Calculated properties

r²SCAN+D3(BJ) gives a two-dimensional structure of GeSeTe (P3m1) (layer count 1) a density of electronic states g(E) within roughly 0.2 eV on either side of the Fermi level of 0.437 states/eV per atom.
r²SCAN gives the (1 1 0) SrCu$_{3}$Ge$_{2}$ surface (C2/m) (7.8 Å thin film) a density of electronic states g(E) within roughly 0.2 eV on either side of the Fermi level of 0.439 states/eV per atom.
HSE06 gives the (1 1 0) Pt$_{4}$Pd$_{5}$Zn$_{4}$ surface (I4/m) (13.7 Å thin film) a density of electronic states g(E) within roughly 0.2 eV on either side of the Fermi level of 0.372 states/eV per atom.
LDA predicts that the (1 0 0) AgBiSTe surface (P4/nmm) (7.0 Å thin film) has a density of electronic states g(E) within roughly 0.2 eV on either side of the Fermi level of 0.148 states/eV per atom.
GGA-PBEsol predicts that the (0 1 0) Hf$_{2}$RuSi$_{2}$ surface (C2/m) (8.0 Å thin film) has a density of electronic states g(E) within roughly 0.2 eV on either side of the Fermi level of 0.833 states/eV per atom.
WC gives the (110) surface of Sc5PdGa4 (P4/mmm) (7.0 Å film) a density of electronic states g(E) within roughly 0.2 eV on either side of the Fermi level of 1.192 states/eV per atom.
v2-sregTM predicts that the (11-20) NiAs-type titanium(II) selenide surface (6.7 Å thin film) has a density of electronic states g(E) within roughly 0.2 eV on either side of the Fermi level of 0.719 states/eV per atom.
LDA predicts that the (0 1 0) Sc$_{4}$NS surface (C2/m) (8.4 Å thin film) has a density of electronic states g(E) within roughly 0.2 eV on either side of the Fermi level of 1.050 states/eV per atom.